We ran r2SCAN shifted to the HSE06 gap on CuVO3F (space group P-1) and found that its photon energy hν at the 1 per micron onset of direct absorption is 3.65 eV, its calculated absorption onset relative to the band gap is 0.24 eV, its photon energy hν at the 10 per micron onset of direct absorption is 3.87 eV, its absorption coefficient at 589 nm from direct transitions is 0.00 per μm and its theoretical maximum power conversion efficiency of a 0.5 μm thick solar cell from direct absorption is 0.6 %.
We ran HSE06 on the sodium manganese gallium oxide Na2MnGa2O6 (space group C2/m, monoclinic) and found that its calculated minimum direct energy gap is 4.37 eV.
We ran HSE06 on the cesium copper manganese bromide Cs3Cu2MnBr9 (space group P-3m1, trigonal) and found that its calculated E_gap is 0.0 eV.
We ran r²SCAN on Cs3RbAu4 (space group Pmmm) and found that its mean atoms-in-molecules (AIM) charge on Cs is 0.76 e, its mean atoms-in-molecules (AIM) charge on Rb is 0.79 e and its mean atoms-in-molecules (AIM) charge on Au is -0.77 e.